BaRh3B2 (space group P6/mmm)
functional: DFT-r2SCAN
remark: metallic, and in good metals electrons carry most of the heat
carrier thermal conductivity LσT at room temperature calculated with PBEsol: 40 W/(m·K)
Pugh's ratio B/G: 1.92
vl: 5.87 km/s
transverse sound velocity: 3.25 km/s
Debye velocity: 3.62 km/s
Debye temperature: 447 K
κ_min: 1.2 W/(m·K)

orthorhombic TlBr
functional: r²SCAN+rVV10
effective mass of electrons: 0.30 m_e
experimental value: TlBr (CsCl structure, Pm-3m): electron mass 0.525 m_e (polaron mass, R point)

monoclinic LaMoF6 (space group C2/m)
functional: r²SCAN+U
μ_Mo: 1.71 μ_B

monoclinic SrCa5Ag6 (space group P2/m)
functional: DFT-r2SCAN
reflection dip wavelength λ_dip: 690 nm
reflectance at the dip: 53 %

tetragonal RbAcTa2O7 (space group P4/mmm)
functional: DFT-r2SCAN
elastic constant C11: 255 GPa
elastic constant C12: 14.6 GPa
elastic constant C13: 50.3 GPa
elastic constant C33: 101 GPa
elastic constant C44: 5.2 GPa
elastic constant C66: 69.3 GPa

tetragonal TbMgSn (space group I4/mmm)
functional: DFT-r2SCAN
average atomic basin volume of terbium from Bader analysis: 20.6 Å³
average atomic basin volume of magnesium from Bader analysis: 11.0 Å³
average atomic basin volume of tin from Bader analysis: 45.3 Å³

monoclinic BiCo2GaS6 (space group P2_1/m)
functional: DFT-HSE06
calculated minimum direct energy gap: 1.66 eV
calculated fundamental gap including spin–orbit effects: 1.09 eV
calculated SOC-corrected minimum direct gap: 1.53 eV

tetragonal Ba5Si2As (space group I4/mcm)
functional: DFT-r2SCAN
average Bader charge of Ba: 1.09 e
average Bader charge of Si: -1.65 e
average Bader charge of As: -1.95 e

Na2NiSeS (space group Cmc21)
functional: DFT-r2SCAN
EFG tensor eigenvalue Vzz for Ni: -12.4 ×10²¹ V/m²
η of the EFG at Ni: 0.00
Ni quadrupolar coupling magnitude: 48.6 MHz
maximum nickel nuclear quadrupole resonance (NQR) frequency: 24.3 MHz
EFG tensor eigenvalue Vzz for Se: -13.6 ×10²¹ V/m²
η of the EFG at Se: 0.06

monoclinic Ba3Sc2Sb4 (space group C2/m)
functional: r²SCAN+rVV10
hole eff. mass (9° from c): 0.28 m_e
effective mass of holes at 9° to the bc-plane normal: 1.0 m_e
hole eff. mass (b direction): 1.4 m_e

triclinic Ti5VSe10 (space group P-1)
functional: DFT-r2SCAN
first-neighbor distance r(Ti–Se): 2.51 angstrom
first-neighbor distance r(V–Se): 2.58 angstrom

tetragonal CaLa2Pd4Ga3 (space group P-4m2)
functional: DFT-r2SCAN
imaginary part of the interband dielectric function at 3 eV: 10
imaginary part of the interband dielectric function at 5 eV: 5.7

tetragonal Y3Zn2 (space group P4/mmm)
functional: DFT-r2SCAN
first-neighbor distance r(Y–Zn): 3.07 angstrom
distance between nearest yttrium atoms: 3.55 angstrom

tetragonal Sc2RhAl8 (space group P4/mmm)
functional: DFT-r2SCAN
ΔHf: -0.6 eV/atom

tetragonal CsBH4 (space group P4_2/nmc)
functional: DFT-r2SCAN
mh* (ab plane): 3.2 m_e
hole mass parallel to the c-axis: 5.2 m_e

rhombohedral Ca6N2Te3 (space group R-3c)
functional: r²SCAN+rVV10
mh* (ab plane): 1.1 m_e
hole mass parallel to the c-axis: 0.30 m_e

tetragonal CrFe2Pt (space group I4/mmm)
functional: DFT-r2SCAN
Fermi-level DOS including spin-orbit effects: 0.51 per eV per atom
SOC-corrected cohesive energy: 4.66 eV/atom

tetragonal Ca2VPt7P3 (space group I-4m2)
functional: DFT-r2SCAN
modulus of rigidity: 57.2 GPa
elastic modulus (E): 154 GPa
Poisson's ratio: 0.35
ρ: 12.1 g/cm3
bulk modulus under hydrostatic loading: 165 GPa
universal anisotropy: 0.20

NiAl2Si (space group P-3m1)
functional: DFT-r2SCAN
Al quadrupolar coupling magnitude: 5.04 MHz
maximum aluminum nuclear quadrupole resonance (NQR) frequency: 1.51 MHz
EFG tensor eigenvalue Vzz for Si: -3.21 ×10²¹ V/m²
η of the EFG at Si: 0.00

Zr4IrCu (space group Cmmm)
functional: DFT-r2SCAN
elastic constant C11: 202 GPa
elastic constant C12: 112 GPa
elastic constant C13: 111 GPa
elastic constant C22: 176 GPa
elastic constant C23: 106 GPa
elastic constant C33: 205 GPa

tetragonal BaCo8P4 (space group I4/m)
functional: DFT-r2SCAN
first-neighbor distance r(Co–P): 2.14 angstrom
first-neighbor distance r(Ba–P): 3.29 angstrom

rhombohedral Ca2Cu2Zn15 (space group R-3m)
functional: DFT-r2SCAN
cell volume per atom: 16 Å^3/atom

cubic Ba2ScZrSe6 (space group Fm-3m)
functional: r²SCAN+rVV10
Ba 5p orbital occupancy per atom: 6.0
Ba 5p-band center vs. EF (occupied states): -13.20 eV
Sc 3d orbital occupancy per atom: 1.8
Zr 4d orbital occupancy per atom: 2.8
Se 4p orbital occupancy per atom: 4.9
Se 4p-band center vs. EF (occupied states): -2.08 eV

HfZrPt (space group P4/mmm)
functional: DFT-r2SCAN
ΔHf: -0.8 eV/atom